compound & case & functional & remark & O 1s BE shift (initial state only) vs. mean O BE of the defect-free film [eV] & O 1s binding energy shift without final-state effects, relative to the same atom in the absence of the defect [eV] \\
\hline
reduced-density amorphous InGaZnO₄ (ρ = 5.53 g cm⁻³) & O atom (bonded to 1 Ga and 2 Zn; 3.01 Å from the defect) at an O vacancy holding one H (charge -1; as H on metal; the missing O was bonded to 1 Ga and 2 Zn; nearest metals Zn at 1.2 Å, Zn at 1.8 Å, Ga at 1.9 Å, Zn at 3.3 Å and Ga at 3.8 Å) & DFT-r2SCAN & not checked against measurements; a learned potential made the glass; it may ionize in a larger cell; metals trap two of the electrons, and in HSE06 such forms are almost never as stable as charge +1; without the cell's charged background, about 0.2 eV higher per unit of positive charge; with the core hole its sign may differ & -0.46 & -0.01 \\